crystal & space group & case & functional & remark & magnetic moment [μB per atom] \\
\hline
Fe$_{2}$PdPtTe$_{8}$ & No. 12 & - & TM & - & 0.13 \\
Ba$_{2}$CaRuO$_{6}$ (110) surface & No. 225 & 8.8 Å thick film & GGA-PBEsol & not the ground state & 0.20 \\
ZrTaCo$_{4}$ & No. 216 & - & GGA-PBEsol & - & 0.20 \\
PbFe$_{2}$SnO$_{6}$ (010) surface & No. 31 & 11.0 Å thick film & GGA-PBEsol & not the ground state & 0.69 \\
BaMnFeP2 & I-4m2 & - & r2SCAN+rVV10 & - & 1.09 \\
Fe$_{6}$Mn$_{2}$Co & No. 148 & - & PBEsol+SOC & - & 1.88 \\
Nb2TiVS6O2 & C2/m & - & r²SCAN & - & 0.19 \\
CuCoAl & No. 189 & - & revTPSS & - & 0.26 \\
Ti$_{5}$Co$_{3}$Al$_{2}$ (110) surface & No. 123 & 8.1 Å thick film & r²SCAN & doubtful: two programs disagree under PBEsol & 0.29 \\
Ag$_{2}$Cr$_{2}$TiSe$_{6}$ & No. 162 & - & r²SCAN & - & 0.55 \\
TaCo$_{2}$Al$_{5}$ (100) surface & No. 139 & 3.9 Å thick film & r2SCAN+rVV10 & - & 0.27 \\
La$_{3}$Mn$_{2}$N$_{5}$ (100) surface & No. 71 & 5.4 Å thick film & HSE & not the ground state & 0.47 \\